Compound	Space group	Functional	Maximum phonon frequency at Γ (simulation cell) [cm^-1]	ΔE_mix vs. P4̄m2 RbCuHfN₂ and P4̄m2 CsCuHfN₂ [meV atom⁻¹]
CsRbCu₂Hf₂N₄	I4̄2m	PET-OMAD-S (machine-learned potential)	672.5	2.692